Calculated properties

crystal, system, functional, remark, E_TS relative to the separated reactants [eV], activation barrier from the adsorbed state [eV]
clean W(110) surface, "reaction MoCp2H2 → C10H11Mo* + H* (by C-H scission; MoCp2H2 = bis(cyclopentadienyl)dihydridomolybdenum) at a full inhibitor layer of aniline (bound by aniline → C6H6N* + ½ H2; 2.7 per nm²), 1.48 nm² cell", rev-vdW-DF2//r2SCAN+rVV10, "not checked against measurements; an unconfirmed saddle; the inhibitors move aside, over an unknown barrier", 0.64, 1.44